- Sn(SiH3)⁻ + SiH3 channel of dissociative attachment to Sn(SiH3)2 in the gas phase: B2GP-PLYP-D3(BJ)//ωB97X-D3(BJ) (remark: not checked against measurements) thermochemical onset at 0 K 0.76 eV